r2SCAN meta-GGA predicts that Y2Mg15Zn2 [R-3m] has an interband imaginary permittivity ε″ at 0.5 eV of 131, an interband imaginary permittivity ε″ at 0.75 eV of 74, an interband imaginary permittivity ε″ at 1 eV of 57, an interband imaginary permittivity ε″ at 1.25 eV of 47, an interband imaginary permittivity ε″ at 1.5 eV of 43 and an interband imaginary permittivity ε″ at 2 eV of 25.

r2SCAN meta-GGA gives H5 Mg1 Rb3 [I4/mcm] a Mg–H nearest-neighbor distance of 1.84 Å and a Rb–H nearest-neighbor distance of 2.87 Å.

r2SCAN meta-GGA gives Ba1 Tl2 [P63/mmc] (remark: metallic, and in good metals electrons carry most of the heat) an electronic contribution to the thermal conductivity at 300 K (Wiedemann–Franz law) of 19 W/m·K, a Pugh's ratio B/G of 1.53, a longitudinal sound velocity of 2.57 km/s, a transverse speed of sound of 1.52 km/s, a mean sound velocity vm of 1.68 km/s, a Debye temp. of 153 K and a minimum phonon thermal conductivity of 0.29 W/m·K.

r2SCAN meta-GGA gives MnIrGe [Pnma] a spontaneous magnetization of 1.02 T and an electron spin polarisation at εF of 38 %.

r2SCAN meta-GGA predicts that NaBe4SbO7 [P63mc] has a magnitude of CQ(Sb) of 3.74 MHz and a max. NQR freq. (Sb) of 1.12 MHz.

HSE06 hybrid DFT predicts that Ba2 N1 Sb1 Sr1 [P4/mmm] has a calculated Eg (direct) of 0.27 eV, a bandgap calculated with spin–orbit coupling (SOC) of 0.26 eV and a calculated minimum direct band gap with spin-orbit coupling of 0.26 eV.

r2SCAN meta-GGA gives Al1 Ir2 Zr1 [I4/mmm] a formation enthalpy of -1.00 eV per atom.

r2SCAN meta-GGA predicts that Ag2 Sn1 Y1 [Pmmn] has an electron occupation of the 5p subshell per tin atom of 3.3 and a tin 5p band centre (filled states only, Fermi level at zero) of -2.70 eV.